Simulation summary

At the r2SCAN meta-GGA level, the neutral Al vacancy (VAl) (site 2 of 2) in In4GaAl2As7 (space group R3m) (42-atom supercell) (remark: doubtful) shows a net spin moment of the cell of 0.111 μB and a largest spin moment on one atom of 0.017 μB.
At the r2SCAN meta-GGA level, Pd substituting for Co in CoPt3 (space group Pm-3m) (1 in 8) (remark: doubtful) shows a net spin moment of the cell of 22.72 μB.
According to r²SCAN+rVV10, neutral Cr on the Ti site (CrTi) in Cr2TiO4 (space group Fddd) (28-atom supercell) (remark: doubtful: it relaxed to a cell whose proportions differ from the given one's by over 8%) has a net spin moment of the cell of 2 μB and a largest spin moment on one atom of 3.113 μB.
At the DFT (PBEsol) level, Pt incorporated on the Ni sublattice (PtNi) in double perovskite Ca2NiWO6 (1 of 4 replaced) (remark: doubtful: the moment doesn't fit the electron count, so bands are partly filled on this k-mesh) shows a net spin moment of the cell of 4.741 μB and a largest spin moment on one atom of 1.465 μB.
According to r2SCAN meta-GGA, neutral Al on the As site (AlAs) (site 1 of 5) in In2GaAl2As5 (space group Imm2) (30-atom supercell) has a net spin moment of the cell of 1.982 μB and a largest spin moment on one atom of 0.271 μB.
At the r²SCAN+D4 level, the neutral F vacancy (VF) in LiBrF4 (space group I-4) (48-atom supercell) shows a net spin moment of the cell of 1 μB and a largest spin moment on one atom of 0.352 μB.
According to DFT (PBEsol), Sb incorporated on the Sn sublattice (SbSn) in SrSnF6 (space group P312) (1 of 6 replaced) has a net spin moment of the cell of 1 μB and a largest spin moment on one atom of 0.222 μB.
According to r²SCAN+rVV10, Bi incorporated on the Sn sublattice (BiSn) in cotunnite-type tin dichloride (12.5% Bi-doped) has a net spin moment of the cell of 0.999 μB and a largest spin moment on one atom of 0.418 μB.